1. [Ti(C5H7O2)(H2O)4]2+ in water, octahedral, doublet, ligand bound by 2 carbonyl O; ligand, in any protonation state: acetylacetonate: B3LYP-D4/C-PCM with no outer waters shortest bond length from Ti to the ligand's carbonyl O 1.941 Å, longest bond length from Ti to the ligand's carbonyl O 1.952 Å, shortest bond length from Ti to water 2.085 Å, longest bond length from Ti to water 2.126 Å